Simulation summary

Formula & Space group & System & Functional & Valence band maximum below the vacuum level [eV] & measured \\
\hline
hexagonal cadmium monosulfide & - & (10-10) slab, film 14.6 angstroms in thickness & HSE06@PBE & 6.61 & CdS (P63mc): ionisation energy 7.21 eV \\
In5P3Sb2 & R3m, #160 & (11-20) slab, film 8.7 angstroms in thickness & r2SCAN+D4 & 5.11 & - \\
boron nitride & Fmm2, #42 & 2D form, 3L & r2SCAN meta-GGA & 5.93 & - \\
AsCdHgI & R3m, #160 & (11-20) slab, film 4.4 angstroms in thickness & vdW-DF-cx & 5.46 & - \\
diantimony tritelluride & Pnma, #62 & 2D form, 1-layer & PBE+D4 & 4.78 & - \\
A-type scandium sesquioxide & - & (0001) slab, film 22.2 angstroms in thickness & DFT (PBEsol) & 6.87 & - \\
anatase HfO2 & I41/amd & (001) surface, 13.1 Å film & DFT (PBEsol) & 5.95 & - \\
rhombohedral dibismuth triselenide & R-3m, #166 & 2D form, 1-layer & optB88-vdW & 6.18 & - \\
BiNaO2 & C2/c, #15 & (001) slab, film 7.2 angstroms in thickness & DFT (PBEsol) & 4.43 & - \\
low cristobalite (silicon(IV) oxide) & - & (100) slab, film 7.6 angstroms in thickness & DFT (PBEsol) & 7.98 & SiO2 (amorphous): ionisation energy 9.4 eV \\
argutite (germanium(IV) oxide) & - & (100) slab, film 11.1 angstroms in thickness & PBE+D3 & 8.35 & - \\
alpha-AgGaO2 & R-3m & (11-20) surface, 9.0 Å film & PBEsol+D3 & 5.26 & - \\
KMnS2 & C2/c, #15 & (001) slab, film 4.9 angstroms in thickness & DFT (PBE) & 4.40 & - \\
cubic diamond (carbon) & - & (111) slab, H-passivated thin film, t = 10.3 Å & HSE06@PBE & 4.12 & - \\
tin(II) oxide & Pmn2_1, #31 & 2D form, 3L & revTPSS & 5.05 & SnO (P4/nmm): ionisation energy 4.65 eV (film, p-type, measured in air, photoelectron spectroscopy in air) \\
Cs2GeCl6 & - & (111) film, about 11 Å thick, with Ag for the outermost Cs & DFT (PBEsol) & 7.17 & - \\